## aminated monoclinic HfO2(001) (bridging NH2: 3.8 nm⁻², bridging OH: 3.8 nm⁻²), surface Hf atom (bonded to 5 O and N, and to N of the adsorbate; 1.2 Å below the adsorbate-free surface's top heavy atom) beside intact adsorbed NH3, surface concentration Γ = 0.95 nm⁻²
PBEsol ΔSCF on r²SCAN+rVV10 geometries results
remark: its lab check passed, but had no case like this; the surface is metastable, as it has a lower form; less sure for a transition metal in a compound
Hf 4f7/2 binding energy shift relative to the substrate peak: -0.17 eV